Task: estimate the PBEsol result for silicon at the coincidence-lattice interface between Ir(111) and the N-terminated (0001̄) face of wurtzite-structure AlN (one solute atom per 0.77 nm², matched at 4:3 surface cells, rotated by 30°, AlN strained by 1% and 1%) (remark: the same calculation in r2SCAN missed its lab check; an idealized interface, with no sites tried inside the AlN; the fracture surfaces are metastable; includes a transfer of charge that parted faces wouldn't have).
Answer: Rice-Wang embrittlement energy per solute atom, signed negative for embrittlers and positive for cohesion enhancers, solute ending up on the AlN fracture surface -2.49 eV

Q: What does PBEsol on r²SCAN+rVV10 geometries give for rutile TiO2 with 1 C for Ti in 16 formula units (stress-free, space group Cm, the ideal rutile cell's axes a ≤ b) (remark: not checked against measurements)?
A: The avg. O Born effective charge (BEC, aa component) is -2.82 e, the average Born dynamical charge of O along b is -2.81 e and the average c-axis Born charge of oxygen is -3.45 e.

Q: What does r²SCAN-D4//ωB97X-D3(BJ) give for the polar dissociation of an isolated Cr(C₆H₆)(CO)₂ molecule to Cr(CO)₂⁻ and C₆H₆⁺ by electron impact (remark: not checked against measurements; a ground state's spin is unsure)?
A: The thermochemical reaction threshold ΔE(0 K) is 10.53 eV.

Task: estimate the HSE06 result for the Si-N pair (Si_In–N_O) in bixbyite In₂O₃ (in its lowest form at each charge) (remark: the supercell may bias an open shell's anisotropy; not checked against measurements).
Answer: minimum eigenvalue of the elastic dipole tensor P(q = +3), electron chemical potential at the VBM (positive for a defect that expands the host) -6.3 eV, intermediate principal value of the elastic dipole tensor (positive = expansive) for charge state +3, Fermi level at the VBM -0.1 eV and largest principal value of the elastic dipole tensor in charge state +3 with the Fermi level at the VBM (positive for lattice expansion) 7.3 eV

Q: What does r2SCAN give for WC(011̄2) surface (P6̄m2) (WC-type structure, 16.1 Å slab, relaxed in the 1×1 cell, cut between atomic planes 0.41 Å apart, with C outermost on one side and W on the other, on the side cut with W outermost, for the C atom 1.90 Å below the outermost atom) (remark: r2SCAN probably overstates the clean faces' magnetism)?
A: The outward relaxation relative to the bulk-terminated position is 0.02 angstrom, the lateral atomic relaxation from the bulk-truncated position is 0.03 angstrom, the QTAIM atomic charge is -1.39 e, the d_min(C-W) is 2.047 angstrom and the atomic magnetic moment is 0.01 μ_B.

Task: estimate the HSE06 result for Zn at the Y position in bixbyite Y₂O₃ (on the Y site with 6 O neighbours at a mean 2.28 Å, net spin 1 μB at charge -2 and 0 μB at charge -3) (remark: it has rearranged away from the named sites; one charge is never the lowest (negative U); such values missed their lab check).
Answer: Franck–Condon energy EFC in final charge state -2, from the ground-state geometry of initial charge state -3 1.46 eV, mean number of phonons emitted (Huang–Rhys factor) on relaxing in charge state -2 from the charge -3 geometry 38, ħω_eff, charge state q = -2, along the -2/-3 configuration coordinate 34 meV, Franck–Condon energy EFC in final charge state -3, from the ground-state geometry of initial charge state -2 1.31 eV, mean number of phonons emitted (Huang–Rhys factor) on relaxing in charge state -3 from the charge -2 geometry 40 and ħω_eff, charge state q = -3, along the -2/-3 configuration coordinate 28 meV

Q: What does r²SCAN on HSE06 geometries give for the Ge-Ge pair (Ge_La–Ge_La) in hexagonal La₂O₃ (P3̄m1) (charge -1, spin 1/2, about C1 symmetry, nucleus: O with 1 Ge at 1.82 Å and 3 La at 2.51 to 2.74 Å, 1.82 Å from the atom with the most spin) (remark: this charge is never the stable one)?
A: The ¹⁷O CQ is -5.14 MHz and the Voronoi spin population of the atom is 0.108 electrons.

Task: estimate the PBE0-D3(BJ) on r²SCAN+rVV10 geometries result for one H2 molecule in amorphous Hf2Si2O5N2 (at one cell's lowest site, centred 2.54 Å from the nearest atom of the undisturbed glass, closest contact H to N 2.41 Å) (remark: not checked against measurements; a learned potential made the glass).
Answer: insertion energy (from the gas phase, negative when bound) -0.14 eV

Q: What does r2SCAN give for an O atom (bonded to 3 In and 1 Zn; 2.79 Å from the defect) at an O vacancy (charge 0; the missing O was bonded to 4 In; nearest metals In at 1.4 Å, In at 2.0 Å, In at 2.4 Å, In at 2.5 Å and Zn at 3.3 Å) in non-crystalline In-Zn oxide of metal composition In:Zn = 1:1 (remark: such values missed their lab check; a learned potential made the glass)?
A: The C_Q(¹⁷O) is 3.09 MHz and the electric field gradient asymmetry parameter is 0.56.

Task: estimate the r2SCAN result for the vacancy-Si pair (Va_Ga–Si_Ga) in wurtzite GaN (P6₃mc) (charge -1, C1 symmetry, local vibrational mode: the 5th highest of 6 found about its light atoms, in a phonon gap) (remark: its lab check passed, but had no case like this; the defect has a further local mode, which wasn't calculated).
Answer: harmonic vibrational wavenumber 410 1/cm and harmonic LVM frequency ω with ³⁰Si instead of ²⁸Si as the defect Si atom 404 1/cm

Task: estimate the RPBE ΔSCF on r²SCAN+rVV10 geometries result for a C atom (bonded to 3 H and O; one of 4 alike) of intact adsorbed Ge(OMe)4 on clean Cu(111) surface (coverage 1.14 per nm²) (remark: its lab check passed, but had no case like this; at best metastable, as a reacted form is lower; the hole is probably overscreened in this small cell; a charge-transfer final state, so the main line may lie higher).
Answer: C 1s core-level binding energy relative to EF (calibrated against one experimental peak) 286.20 eV

Q: What does PBEsol give for Y/W co-substituted Pca2₁ ZrO₂ (Y on 6.25% of cation sites, W on 3.12% of cation sites) (stress-free, one quasi-random Zr29Y2WO64 cell, lowest unconstrained path found for polarization reversal in 32 formula units) (remark: not checked against measurements)?
A: The energy barrier to polarisation reversal, ΔEb is 24.1 meV per formula unit.

Q: What does HISS give for N_O with added H near the a-SiO₂/a-InGaZnO₄ interface (6.5 Å into the amorphous InGaZnO4 from interface 1) (remark: one site in one model; the passivant doesn't stay bonded at the defect; includes a wider rearrangement of the stack; an unsure charge correction; not checked against measurements)?
A: The hydrogen binding energy (positive when bound, relative to the free atom) for a charge-conserving reaction at q = +2 is 3.01 eV.

Task: estimate the HISS result for As at the O position in baddeleyite (ZrO₂) (on the O site with 3 Zr neighbours at a mean 2.09 Å, net spin 0 μB at charge +5 and 1 μB at charge +4, in a metastable form at charge +4) (remark: it has rearranged away from the named sites; one charge is never the lowest (negative U); such values missed their lab check).
Answer: vertical emission energy for radiative capture of an electron by the defect in charge state +5 1.45 eV and vertical optical ionization energy, electron to the conduction band, initial charge state +4 3.67 eV

Q: What does PBEsol ΔSCF on r²SCAN+rVV10 geometries give for a Cl atom (bonded to Mo) of intact adsorbed MoO2Cl2 on aminated (001) surface of monoclinic HfO₂ with 3.8 bridging NH₂ and 3.8 bridging OH groups per nm² (coverage 0.95 per nm²) (remark: not checked against measurements; the surface is metastable, as it has a lower form)?
A: The Cl 2p3/2 core-electron binding energy shift (ΔCEBE) relative to Cl bound to Mo in an isolated MoO₂Cl₂ molecule is -3.13 eV.

Task: estimate the HISS result for V_Ga near the interface of SiO₂ on the polar faces of GaN (3.9 Å into the GaN from interface 2, the N face, (000-1), of GaN against SiO2, at a site bonded to 4 N, Fermi level at the VBM of GaN, against α-Ga) (remark: one site in one model; the defect moves or rebonds away from this site; not converged with the cell's size; an unsure charge correction; a hybrid's energy for a metal is a doubtful reference; not checked against measurements).
Answer: defect formation energy E_f for q = +4 3.37 eV and defect formation energy E_f for q = +3 3.89 eV